We ran r2SCAN+rVV10 on ordered Cd0.8Hg0.2Se0.2Te0.8 (R3m, rhombohedral) and found that its calculated lowest direct bandgap is 0.389 eV.